Simulation summary

compound & symmetry & system & functional & result & expt. \\
\hline
Th2CF & R-3m & (0001) surface & r2SCAN+rVV10 & specific surface energy 0.64 J/m2 & - \\
iridium dioxide & #205 & - & r2SCAN & incompressibility 321 GPa & - \\
Tm2RhGe2 & C2/m & - & r2SCAN & incompressibility 110 GPa & - \\
ZnAl2SiN4 & #31 & (010) face & r2SCAN & specific surface energy 2.21 J/m2 & - \\
PtHg2 & #189 & - & LDA & magnetization M 0.00 μ_B/atom & - \\
ZrHg2 & #123 & (310) face & r2SCAN & specific surface energy 0.86 J/m2 & - \\
NaTa2In & P4/nmm & - & PBEsol & mean atomic volume 21.9 Å³ per atom & - \\
NbRuSi2 & #62 & - & r2SCAN & mean atomic volume 14.3 Å³ per atom & - \\
ZrIBr2 & #5 & - & r2SCAN+rVV10 & magnetization M 0.00 μ_B/atom & - \\
Zr6Hg2C5 & #166 & - & r2SCAN & formation energy -0.86 eV per atom & - \\
SrBi2O4 & I4/mmm & - & r2SCAN & shear modulus μ 23 GPa; Young modulus 58 GPa & - \\
Cs8Zr4Ti12O35Te & P1 & - & r2SCAN & formation energy -3.08 eV per atom & - \\
AgHgTeI & #19 & - & r2SCAN+rVV10 & calculated smallest direct gap 1.56 eV & - \\
lithium tellurate & #91 & - & r2SCAN & crystallographic density Dx 4.52 g/cc; decomposition energy (negative if stable) -51 meV per atom; cohesive energy 4.08 eV per atom & density = 4.48 g/cm³ (tetragonal, distorted inverse spinel, measured density) \\
Y17Zr20N40 & R3m & - & PBEsol & shear modulus μ 119 GPa; Young modulus 297 GPa & - \\
ScTe2 & #164 & - & r2SCAN+D4 & layer exfoliation energy 19.6 meV/Å^2; exfoliation energy without dispersion correction 9.3 meV/Å^2 & - \\